First-principles data

AlB2-type HfB2 [P6/mmm], at 5 GPa
functional: DFT (PBEsol)
change in volume: -1.813 %